Calculated properties

MACE-MPA-0 (machine-learned potential) gives Sr2HfSnO6 [I4/m] an energy per atom referenced to the P4/mmm structure of -43.42 meV/atom.
LDA (VWN) predicts that WTi [Pm-3m] (remark: doubtful: it includes the strain energy of another functional's geometry) has an energy per atom referenced to the P4/mmm structure of -87.70 meV/atom.
SevenNet-0 (machine-learned potential) predicts that TiZrCa2O6 [R3m] has an energy per atom referenced to the P4/mmm structure of -43.13 meV/atom.
r²SCAN predicts that Zr2BaCaO6 [P4mm] (remark: doubtful: it includes the strain energy of another functional's geometry) has an energy per atom referenced to the P4/mmm structure of -2.65 meV/atom.
r²SCAN predicts that TiZrBa2O6 [P4mm] has an energy per atom referenced to the P4/mmm structure of 0.00 meV/atom.
optB88-vdW predicts that CuLiH2 [P63/mmc] (remark: doubtful: it includes the strain energy of another functional's geometry) has an energy per atom referenced to the P4/mmm structure of 75.90 meV/atom.
vdW-DF-cx gives HfZrBa2O6 [P4/mmm] (input space group Pmmm, No. 47) an energy per atom referenced to the P4/mmm structure of 0.00 meV/atom.
PET-OMat-S (machine-learned potential) predicts that MoCo [R-3m] (remark: not the ground state) has an energy per atom referenced to the P4/mmm structure of 106.1 meV/atom.
DFT-LDA gives TiSnSr2O6 [I4/m] (remark: doubtful: it includes the strain energy of another functional's geometry) an energy per atom referenced to the P4/mmm structure of -22.02 meV/atom.
GGA-PBE gives AgZn [R-3m] (remark: doubtful: it includes the strain energy of another functional's geometry) an energy per atom referenced to the P4/mmm structure of 13.36 meV/atom.
r²SCAN+rVV10 gives Sn2LaKO6 [P4/mmm] (space group Cm before optimization) an energy per atom referenced to the P4/mmm structure of 0.00 meV/atom.
WC predicts that BiSb [P4/mmm] (Pm before optimization) (remark: doubtful: it includes the strain energy of another functional's geometry) has an energy per atom referenced to the P4/mmm structure of 0.01 meV/atom.
rSCAN gives NbZrPb2O6 [R3m] (remark: doubtful: it includes the strain energy of another functional's geometry) an energy per atom referenced to the P4/mmm structure of -13.58 meV/atom.
PBE+U predicts that TiZrPb2O6 [P4/mmm] (input space group Pmmm, No. 47) has an energy per atom referenced to the P4/mmm structure of 0.00 meV/atom.
SevenNet-l3i5 (machine-learned potential) predicts that cubic ScPb2TaO6 [Fm-3m] has an energy per atom referenced to the P4/mmm structure of -22.01 meV/atom.
r²SCAN+D3(BJ) gives CuCl2 [P-3m1] (remark: doubtful: it includes the strain energy of another functional's geometry) an energy per atom referenced to the P4/mmm structure of -227.3 meV/atom.
LAK gives Ti2LaNaO6 [Fm-3m] (remark: doubtful: it includes the strain energy of another functional's geometry) an energy per atom referenced to the P4/mmm structure of 29.74 meV/atom.
HSE predicts that Sr2HfTiO6 [P4mm] (remark: doubtful: it includes the strain energy of another functional's geometry) has an energy per atom referenced to the P4/mmm structure of 0.03 meV/atom.
GGA-PBE predicts that CaPbHf2O6 [P4mm] (remark: doubtful: it includes the strain energy of another functional's geometry) has an energy per atom referenced to the P4/mmm structure of -32.36 meV/atom.